Q: What does DD-PBE0 give for the O-site N dopant in a-InGaZnO4 (3 K/ps quench) (at an O site originally bonded to Ga at 1.85 Å, Zn at 1.96 Å, In at 2.16 Å, In at 2.38 Å) (remark: a learned potential made the glass; not checked against measurements, and a related check on crystals missed; a single hole may be bound too weakly; one site in one model)?
A: The transition level ε(+/0) measured down from the CBM is 1.21 eV, the transition level ε(0/-) measured down from the CBM is 2.15 eV, the transition level ε(+/0) measured from the VBM is 2.28 eV and the transition level ε(0/-) measured from the VBM is 1.34 eV.